First-principles data

r2SCAN run on AlBN2 (Amm2, #38), at p = 1 GPa finished: mean electron effective mass = 0.45 electron masses
LDA (VWN) run on Ru5Si3 (Pbam, #55), uniaxial strain ε = +2.4% along [001] finished: density of states within about 0.4 eV of the Fermi level = 0.714 states/eV per atom